Simulation summary

When CH2NH on β-Mo2N(001) with both Mo and N atoms in the terminating layer is calculated with optB88-vdW//rev-vdW-DF2 (remark: the same calculation in rev-vdW-DF2 missed its lab check on binding energies), the G_ads (harmonic), 10 Pa, 200 °C is -1.15 eV, the G_ads (harmonic), 10 Pa, 300 °C is -0.87 eV and the G_ads (harmonic), 10 Pa, 400 °C is -0.60 eV.
We ran ωB97X-D3(BJ) on the gas-phase abstraction pathway from IrH(CO)4 + H to Ir(CO)4 + H2 and found that its q_Hirshfeld(Ir) in product 1 is -0.04 e, its d(H–H) of the new bond in the second product is 0.76 Å and its H–H Mayer bond order (newly formed bond, second product) is 1.00.
When the gas-phase dissociative electron attachment e⁻ + BCl(NMe2)2 → BCl(NMe2) + NMe2⁻ is calculated with r2SCAN-D4//ωB97X-D3(BJ) (remark: not checked against measurements), the thermochemical threshold at 0 K is 3.95 eV.
When AlCl3 on unpassivated, bare Au(111) (coverage 0.86 × 10¹⁴ cm⁻², molecular state) is calculated with rev-vdW-DF2 (remark: the same calculation in r2SCAN+rVV10 missed its lab check; the real surface's reconstruction is left out; counts from the monomer, though the vapour can be largely dimers), the Ead (negative values indicate attraction to the surface) is -1.03 eV.
We ran r2SCAN+rVV10 on wurtzite GaN with Ca on 8.33% of the cation sites and Si on 8.33% of the cation sites ((0001) film at -2% biaxial strain, one quasi-random Ga40Ca4Si4N48 cell) and found that its mean Born effective charge of nitrogen at right angles to the c axis is -2.63 e and its mean BEC of N along c is -2.78 e.
When the reaction cyclo[CH2CH2CH2CH2CHCH]* → cyclo[CH2CH2CH2CHCHCH]* + H* on Ru/Si-terminated CsCl-type RuSi(110) is calculated with rev-vdW-DF2 (remark: this method missed its lab check), the activation energy from the adsorbed reactant is 0.83 eV and the transition-state energy relative to the gas-phase reactant is -0.10 eV.
When a N(O) center in polar orthorhombic hafnium dioxide in Pca2_1 (ground-state configuration in each charge state) is calculated with DD-r2SCAN (remark: its two charges lie on unlike sites or axes; not checked against measurements), the (0/-) defect level above the top of the valence band is 2.46 eV, the d(ET − EV)/dp, 0/-1 level is 6 meV/GPa and the ∂(E_CBM − ε(0/-1))/∂P is 5 meV/GPa.
We ran LAK on r2SCAN geometries on an In atom (bonded to 5 O; 3.22 Å from the defect) at interstitial H (charge +1; as a hydroxyl; nearest metals In at 2.7 Å, In at 2.8 Å, Zn at 2.9 Å, In at 3.2 Å and In at 3.6 Å) in low-density a-InGaZnO4 (ρ = 4.75 g/cm³) (remark: such values missed their lab check, which had only other elements; a learned potential made the glass; includes a lasting rearrangement of the glass) and found that its ¹¹⁵In quadrupole coupling C_Q (eQV_zz/h) is 338 MHz.
When post-perovskite NaIrO3 (at the r2SCAN equilibrium geometry, lattice constants ordered a < c < b) is calculated with DFT-r2SCAN, the ballistic conductance per unit area across the (001) plane is 0.441 ×10¹⁵ S/m², the ballistic conductance per unit area across the (100) plane is 0.663 ×10¹⁵ S/m², the ballistic conductance per unit area across the (010) plane is 0.0452 ×10¹⁵ S/m², the ballistic conductance per unit area across the (110) plane is 0.635 ×10¹⁵ S/m², the ballistic conductance per unit area across the (101) plane is 0.677 ×10¹⁵ S/m² and the ballistic conductance per unit area across the (011) plane is 0.364 ×10¹⁵ S/m².
When chlorine substituting for oxygen in amorphous indium gallium zinc oxide (In:Ga:Zn = 2:2:1) (O site originally coordinated by two Ga (1.82, 1.86 Å) and one Zn (1.95 Å), Fermi level at the CBM, referenced to ½Cl2 and ½O2) is calculated with HISS (remark: a learned potential made the glass; not checked against measurements; one site in one model; includes a lasting rearrangement of the glass), the energy required to form the defect in charge state -1 is 2.75 eV.
We ran DFT-r2SCAN on a Zn atom (bonded to 5 O; 3.59 Å from the defect) at interstitial H (charge -1; as H on metal; nearest metals In at 1.8 Å, In at 2.1 Å, In at 2.9 Å, In at 2.9 Å and In at 3.2 Å) in amorphous In-Ga-Zn oxide (In:Ga:Zn = 10:1:1) (remark: not checked against measurements; a learned potential made the glass; usually not the lowest form at this charge; without the cell's charged background, about 0.2 eV higher per unit of positive charge; with the core hole its sign may differ) and found that its initial-state Zn 1s binding energy relative to the average for zinc in the defect-free film is -0.45 eV and its initial-state Zn 1s core-level shift (CLS) from the same atom's binding energy in the pristine structure is 0.04 eV.
We ran LAK on O_i in an Pt(111)/a-Al2O3/Pt(111) stack (distance to the outermost electrode plane 1.5 Å, interface 2, sheet density 9.9×10¹³ cm⁻²) (remark: one site in one model; run without spin) and found that its number of electrons the electrode gains from the defect, from Bader analysis is -1.09 and its Bader charge on O is -1.21 e.
When a Ge monovacancy in the vicinity of the Si0.75Ge0.25(001)/SiO2 interface with Si0.75Ge0.25 epitaxially strained to Si (6.3 Å into Si0.75Ge0.25 from interface no. 1, site having 1 Ge and 3 Si atoms as bonding partners) is calculated with HISS (remark: one site in one model; the same calculation in HSE06 missed its lab check), the (0/-1) charge transition level above the VBM of Si0.75Ge0.25 is 0.52 eV.
We ran r2SCAN molecular dynamics on the recoil ejection of Al from the surface of adsorbate-free RuAl(110) (kick along the outward normal to the Al atom, which has 6 Al-Ru and 4 Al-Al bonds to the surface and lies 0.01 Å below the highest atom, 1.00 nm² cell at 0 K, one trajectory after a recoil of 7.821 eV) and found that its outward normal displacement of Al at t = 67.28 fs is 3.57 Å, its outward normal displacement of Al at t = 80.96 fs is 4.01 Å and its outward normal displacement of Al at t = 100.01 fs is 4.54 Å.
We ran DFT-r2SCAN on an O atom (bonded to 4 Zn; 3.95 Å from the defect) at interstitial H (charge -1; as H on metal; nearest metals In at 1.8 Å, Zn at 1.9 Å, In at 2.7 Å, Zn at 2.8 Å and Zn at 3.6 Å) in amorphous In-Ga-Zn oxide (In:Ga:Zn = 5:1:3) (remark: such values missed their lab check; a learned potential made the glass; usually not the lowest form at this charge) and found that its ¹⁷O quadrupolar coupling constant C_Q is 3.25 MHz and its asymmetry ηQ of the quadrupole coupling tensor is 0.74.
When the reaction O-H* + HfCl4 → O-HfCl3* + HCl at a full inhibitor layer of butyltrihydroxysilane (bound by Si(nBu)(OH)3 + H* → SiC4H11O2* + H2O; 2.8 per nm²), less one molecule per cell, on amorphous SiO2 with 4.1 OH per nm² (1.45 nm² cell, gas at 10 Pa) is calculated with transition-state theory on rev-vdW-DF2//r2SCAN+rVV10 (remark: not checked against measurements; one patch of a glass that a learned potential made; the slab has a lower form; with estimated vibrations), the Arrhenius desorption energy E_des of the gaseous product, T = 250 °C is 0.30 eV and the log10[k_des(product) (s⁻¹)] at 250 °C is 12.7.
We ran r2SCAN + T-matrix and Boltzmann transport on an O(P) center in 3C-gallium(III) phosphide (charge state +1, free-carrier scattering neglected, defect concentration 1 × 10²⁰ cm⁻³) (remark: this method missed its lab check on dopants that give free carriers) and found that its avg. phonon-defect scattering rate (ΔM only, f = 0.5 THz) is 0.00041 ns⁻¹, its avg. phonon-defect scattering rate (ΔM only, f = 1 THz) is 0.0070 ns⁻¹, its avg. phonon-defect scattering rate (ΔM only, f = 1.5 THz) is 0.039 ns⁻¹, its avg. phonon-defect scattering rate (ΔM only, f = 2 THz) is 0.15 ns⁻¹ and its avg. phonon-defect scattering rate (ΔM only, f = 3 THz) is 1.4 ns⁻¹.
When the surface reaction CH2N(CH)CHC* → CH2N(C)CHC* + H* on the Ni-terminated δ-Ni2Si(100) surface (axes b < a < c) is calculated with harmonic transition-state theory on rev-vdW-DF2 (remark: this method missed its lab check on barriers), the log10 k_fwd (s⁻¹) at 200 °C is 6.7, the log10 k_fwd (s⁻¹) at 300 °C is 7.8, the log10 k_fwd (s⁻¹) at 400 °C is 8.6 and the log10 of the reverse rate coefficient in s⁻¹ per surface site at 300 °C, for unit coverages of the reacting species is 10.6.
We ran DFT-HSE06 on an O vacancy with added N near the interface of amorphous Al2O3 on amorphous InGaZnO4 (2.4 Å into the amorphous InGaZnO4 from interface 1) (remark: one site in one model; a nearby site is lower; a lower state of another sort isn't counted; a lower structure may be missing; includes a wider rearrangement of the stack; its depth differs with its charge; not checked against measurements) and found that its passivation energy with respect to molecular N2 for EF at midgap of amorphous InGaZnO4 (exothermic < 0) is 1.80 eV and its passivation reaction energy at the midgap Fermi level of amorphous InGaZnO4, NH3 consumed and 3/2 H2 formed (negative if exothermic) is 2.91 eV.
We ran r2SCAN+rVV10 on one H2O molecule in H-free a-SiO_xC_y with 9 at.% C (cell composition Si42C10O64) (at the TS, bottleneck of one cell, ring = 9 Si + 9 O, d(bottleneck center–nearest atom) = 2.36 Å in the unperturbed host, guest–host d_min = 1.71 Å for H···O) (remark: the glass is a bond-switching model; for the intact gas, which may also react with the glass) and found that its QTAIM charge of the molecule is -0.03 e, its internuclear distance of the longest bond in the molecule is 0.965 Å, its maximum displacement d_max of any glass atom is 0.28 Å and its glass strain energy is 0.18 eV.
We ran r2SCAN ΔSCF on an added O atom (bonded to 1 Al at 1.87 Å and 2 Ti at 1.88 to 2.10 Å; 2.1 Å into the amorphous Al2O3 from the electrode's outer plane) at interstitial O (2.1 Å into the amorphous Al2O3 from the electrode's outer plane) in a stack of amorphous Al2O3 between TiN(001) electrodes with 5.2 more O per nm² (remark: atoms' shifts narrowly missed their lab check; one small model of the interface; the stack has a lower, rebuilt form; includes a wider rearrangement of the stack; atoms move off their sites; the oxide's binding energies are probably too high) and found that its O 1s binding energy relative to the Fermi level, calibrated to one measured line is 530.83 eV.
We ran DFT-r2SCAN on an O atom (bonded to 4 In; 3.46 Å from the defect) at interstitial H (charge +1; as a hydroxyl; nearest metals In at 2.5 Å, In at 2.5 Å, In at 2.7 Å, In at 2.8 Å and In at 2.9 Å) in a-In2O3 (remark: such values missed their lab check; a learned potential made the glass) and found that its ¹⁷O quadrupolar coupling constant C_Q is -3.31 MHz and its asymmetry ηQ of the quadrupole coupling tensor is 0.79.
When Sn on Zr's site in monoclinic ZrO2 in P21/c is calculated with DD-RSH-CAM, the (0/2-) defect level above the top of the valence band is 5.06 eV and the (0/2-) defect level below the bottom of the conduction band is 1.23 eV.
We ran CCSD(T)//ωB97X-D3(BJ) on the gas-phase dissociative ionization e⁻ + HfCl3(NH3) → HfCl3 + NH3⁺ + 2 e⁻ (remark: not checked against measurements) and found that its thermochemical threshold at 0 K is 11.13 eV.